According to rev-vdW-DF2, an ordered monolayer of the phosphonic acid C11H26NO3P (R-PO(OH)2 → RPO3H* + H*, R = 11-aminoundecyl, H* on a surface anion) on (-111) face of bare monoclinic ZrO<sub>2</sub> (2.25 molecules per nm², 1 per cell) (remark: not checked against measurements; protons moved, so the layer isn't quite the equation's product) has an energy of reaction per attached molecule starting from the unfunctionalised substrate and the gas (negative if downhill) of -4.17 eV and a monolayer formation energy per unit area from the uncoated surface and the gas (negative if favourable) of -9.4 eV/nm².
According to BEEF-vdW on rev-vdW-DF2 geometries, an ordered monolayer of the alcohol C10H5F17O (R-OH → RO* + ½ H2, R = 1H,1H,2H,2H-perfluorodecyl) on pristine Ag(111) (2.78 molecules per nm², 1 per cell) (remark: not checked against measurements) has an energy of reaction per attached molecule starting from the unfunctionalised substrate and the gas (negative if downhill) of -0.40 eV and a WF of the uncoated surface of 4.65 eV.
According to rev-vdW-DF2, an ordered monolayer of the thiol C11H25NS (R-SH → RS* + ½ H2, R = 11-aminoundecyl) on pristine Ni(111) (4.81 molecules per nm², 1 per cell) (remark: not checked against measurements) has an energy of reaction per attached molecule starting from the unfunctionalised substrate and the gas (negative if downhill) of -2.58 eV, a monolayer formation energy per unit area from the uncoated surface and the gas (negative if favourable) of -12.4 eV/nm² and a WF of the uncoated surface of 5.36 eV.
At the r²SCAN+rVV10 on rev-vdW-DF2 geometries level, an ordered monolayer of the phosphonic acid C4H11O3P (R-PO(OH)2 → RPO3H* + ½ H2, R = butyl) on pristine Al(111) (3.63 molecules per nm², 1 per cell) (remark: not checked against measurements; a thicker slab binds a little more weakly) shows an energy of reaction per attached molecule starting from the unfunctionalised substrate and the gas (negative if downhill) of -2.75 eV.
According to rev-vdW-DF2, an ordered monolayer of the thiol C6H5F9S (R-SH → RS* + H*, R = 1H,1H,2H,2H-perfluorohexyl, H* on a surface anion) on uncovered (110) surface of TiO<sub>2</sub> with the rutile structure (2.61 molecules per nm², 1 per cell) (remark: not checked against measurements; sensitive to the slab's thickness) has an energy of reaction per attached molecule starting from the unfunctionalised substrate and the gas (negative if downhill) of -1.27 eV and a monolayer formation energy per unit area from the uncoated surface and the gas (negative if favourable) of -3.3 eV/nm².
At the rev-vdW-DF2 level, an ordered monolayer of the phosphonic acid C8H19O3P (R-PO(OH)2 → RPO3H* + ½ H2, R = octyl) on clean RuAl(110) surface (3.99 molecules per nm², 1 per cell) (remark: not checked against measurements; r2SCAN+rVV10's magnetism here may be an artefact) shows an energy of reaction per attached molecule starting from the unfunctionalised substrate and the gas (negative if downhill) of -2.51 eV, a monolayer formation energy per unit area from the uncoated surface and the gas (negative if favourable) of -10.0 eV/nm² and a WF of the uncoated surface of 4.95 eV.